First-principles data

| Crystal | Symmetry | Theory | Average distance from Al to its 5 nearest neighbors [Å] | Average distance from Ga to its 5 nearest neighbors [Å] |
|---|---|---|---|---|
| W₂AlGaS₈ | Cm, #8 | r²SCAN | 2.342 | 2.377 |